Relaxed structures from a DFT study of the aqueous equilibrium [Pt(C5H7O2)(H2O)2]⁺ ⇌ [Pt(C5H7O2)(OH)(H2O)] + H⁺; ligand, in any protonation state: acetylacetonate

They can include metastable forms and fragments. Learned potentials proposed many of the starting structures.

A dissolved species (5 C, 10 H, 4 O and 1 Pt atoms, singlet), relaxed in B3LYP-D4 in a continuum of water:
20
pbc="F F F"
Pt -0.026 -1.118 -1.449
C -0.549 2.954 -0.329
C -0.26 1.486 -0.19
O -0.344 0.831 -1.3
C 0.061 0.947 1.063
C 0.354 -0.397 1.365
C 0.681 -0.793 2.778
O 0.372 -1.36 0.518
H -0.452 3.483 0.627
H -1.571 3.089 -0.72
H 0.142 3.395 -1.065
H 0.088 1.648 1.896
H 1.686 -1.246 2.806
H -0.033 -1.562 3.116
H 0.648 0.063 3.463
O -0.395 -1.023 -3.417
O 0.324 -3.159 -1.705
H 0.192 -3.425 -2.633
H -0.628 -0.109 -3.638
H -0.29 -3.708 -1.185

A dissolved species (5 C, 10 H, 4 O and 1 Pt atoms, singlet), relaxed in B3LYP-D4 in a continuum of water:
20
pbc="F F F"
Pt -0.556 1.72 -0.318
C -1.646 -1.83 1.76
C -0.838 -0.897 0.903
O -1.375 0.268 0.751
C 0.378 -1.322 0.352
C 1.251 -0.581 -0.468
C 2.519 -1.21 -0.974
O 1.064 0.632 -0.843
H -2.644 -1.964 1.313
H -1.161 -2.807 1.87
H -1.791 -1.378 2.755
H 0.681 -2.342 0.583
H 2.511 -1.209 -2.076
H 3.382 -0.603 -0.654
H 2.641 -2.238 -0.612
O 0.259 3.318 -1.384
O -2.11 2.908 0.123
H 0.525 3.074 -2.289
H -0.375 4.051 -1.484
H -2.717 2.411 0.692

A dissolved species with 12 outer waters (5 C, 34 H, 16 O and 1 Pt atoms, singlet), relaxed in B3LYP-D4 in a continuum of water:
56
pbc="F F F"
Pt 0.739 -0.87 -0.814
C -1.24 -4.626 -0.318
C -0.235 -3.625 -0.81
O -0.415 -2.43 -0.356
C 0.785 -4.021 -1.686
C 1.792 -3.215 -2.241
C 2.807 -3.81 -3.173
O 1.94 -1.956 -2.02
H -2.253 -4.294 -0.595
H -1.056 -5.625 -0.731
H -1.202 -4.67 0.782
H 0.794 -5.071 -1.971
H 2.768 -3.281 -4.139
H 3.817 -3.654 -2.759
H 2.639 -4.881 -3.334
O 1.862 0.823 -1.208
O -0.418 0.286 0.356
H 2.584 0.636 -1.873
H 1.292 1.576 -1.59
H -1.008 -0.274 0.885
O -2.629 -1.706 1.346
H -1.989 -2.038 0.687
H -3.141 -0.984 0.91
O -4.032 0.546 0.471
H -3.872 1.064 1.296
H -3.44 0.978 -0.18
O -3.31 1.975 2.756
H -2.797 1.221 3.141
H -2.644 2.568 2.356
O 3.656 -0.044 -2.978
H 4.564 -0.103 -2.643
H 3.253 -0.92 -2.793
O 0.574 0.23 4.318
H 0.709 0.844 3.548
H 1.184 -0.507 4.164
O -2.088 -0.303 3.708
H -2.139 -0.859 2.898
H -1.129 -0.196 3.909
O 0.864 4.713 -0.132
H 0.058 4.521 0.4
H 0.886 5.673 -0.259
O 0.63 1.862 2.167
H 1.471 2.214 1.797
H 0.301 1.218 1.468
O -1.312 3.573 1.258
H -0.615 2.979 1.638
H -1.613 3.112 0.456
O -1.989 1.692 -1.193
H -1.394 1.093 -0.64
H -2.2 1.186 -1.992
O 0.416 2.796 -2.092
H -0.497 2.517 -1.846
H 0.611 3.549 -1.488
O 2.793 2.832 0.7
H 2.635 2.114 0.056
H 2.234 3.572 0.378
